crystal, symmetry, case, functional, orientation-averaged phonon thermal conductivity at 300 K from the Boltzmann transport equation using r²SCAN and a modified mass for one element [W m-1 K-1], "phonon thermal conductivity κph in the highest-κ direction at 300 K, from the Boltzmann equation with r2SCAN and a modified mass for one element [W m-1 K-1]", minimum over directions of the lattice thermal conductivity κl at 300 K from r2SCAN Boltzmann transport with mass substitution on one element [W m-1 K-1], "lattice thermal conductivity anisotropy κ_max/κ_min at 300 K with one element's mass changed (BTE, r2SCAN)", "isotopically pure average lattice thermal conductivity at 300 K (r2SCAN, BTE, one element's mass changed) [W m-1 K-1]", "mean fractional linewidth ⟨Γ/ω⟩ at T = 300 K from the phonon BTE (r2SCAN, one element assigned a different mass) [%]"
BaSr₃Cu₈O₁₆, No. 65, "temperature: 300, mass of: Ba, mass: 87.6", "Boltzmann equation in r2SCAN, with Ba's mass set to 87.6", 11.25, 27.19, 2.71, 10.03, 11.40, 1.8
delafossite AgScO2, R-3m, "temperature: 300, grain: 20, mass of: Ag, mass: 23.0", "Boltzmann equation in r2SCAN, with Ag's mass set to 23", 26.80, 35.47, 22.46, 1.58, 26.84, 2.0